Zr2MoGe2Si4 (C2), at a pressure of 6 GPa by PET-OMat-S (machine-learned potential) → volume 15.5 A^3/atom
Al6Pd5Ni (Immm), using the Fe6Pd5Ni cell parameters by DFT-r2SCAN → mean density of states in a window of roughly ±0.4 eV centred on E_F 0.368 states/eV per atom
Ba4SiGe3 (Cm), [010] axis strained uniaxially by +0.8% by DFT-r2SCAN → cell length a 10.14 Å, unit cell dimension b 8.617 Å, lattice parameter c 6.534 Å, D_calc 5.019 g/cm3, mean nearest-neighbor separation 3.019 Å, minimum first-shell distance around Ge 2.577 Å
Mo4TiSe8Te2 (P3m1) by LAK → mean density of states in a window of roughly ±0.4 eV centred on E_F 0.454 states/eV per atom
Sn5C4O (R-3m) by DFT (LDA) → mean density of states in a window of roughly ±0.2 eV centred on E_F 0.192 states/eV per atom
Sc4AsS4 (C2/m) by DFT-PBEsol → bulk modulus K 74 GPa
cubic calcium metastannate by HSE06+BSE → n_BSE(589 nm) 1.989
Sr2ZrPbO6 (C2/m) by SevenNet-0 (machine-learned potential) → formation enthalpy -2.50 eV atom⁻¹
MgCd5SeTe5 (P3m1) by PET-OMat-S (machine-learned potential) → minimum optical phonon frequency ω_min at the Γ point (imaginary modes negative) 18.87 cm⁻¹
AsSe (arsenic monoselenide) (P2_1/c), under uniaxial strain of +2% in the [010] direction, other dimensions fixed by SCAN0 → calculated lowest direct band-gap energy E_dir 3.059 eV
CrCo2Sn (Fm-3m), using the CrRh2Sn cell parameters by optB86b-vdW → mean density of states in a window of roughly ±0.2 eV centred on E_F 0.816 states/eV per atom, mean Fermi speed 1.776 10⁵ m/s, near-E_F spin polarization 78.26 %, largest local spin magnetic moment μ_spin 2.474 μ_B
Zr3Pd2NiAl3 (P-62m), [11-20] axis strained uniaxially by +0.5% by DFT-r2SCAN → volume 17.1 A^3/atom
Ba2YInAg2S2Se4 (C2/m), [100] axis strained uniaxially by +1.5% by DFT-r2SCAN → calculated lowest direct band-gap energy E_dir 0.954 eV
LaFI2 (P63/mmc) by HSE06+BSE (remark: doubtful) → E_B of the lowest-lying direct exciton 0.544 eV, photon energy of the first optically allowed exciton resonance 3.214 eV, n_BSE(589 nm) 2.263
Rb2NiBrCl2I (Amm2) by DFT-HSE06 → formation enthalpy -1.45 eV atom⁻¹
CaSnS2 (P4/nmm), started as Pmn21 by vdW-DF-cx → volume 23.9 A^3/atom